According to DFT-PBEsol, the La2 Sr1 (110) surface (I4/mmm) (10.6-Å-thick slab) has a density of states N(E) averaged over approximately E<sub>F</sub> ± 0.2 eV of 1.765 states/eV per atom.